Simulation summary

We ran r2SCAN on HSE06 geometries on Hf on In's site next to Zn on In's site in bixbyite In2O3 [Ia-3] (charge +1, spin 1/2, on the In site with 6 O at a mean 2.19 Å and the In site with 6 O at a mean 2.19 Å, about C1 symmetry, nucleus: In with 6 O at 2.16 to 2.24 Å, 2.24 Å from the atom with the most spin) (remark: a lower, rearranged state exists) and found that its quadrupolar coupling constant C$_Q$ of ¹¹⁵In is 144 MHz and its Voronoi atomic spin population ρ is -0.003 electrons.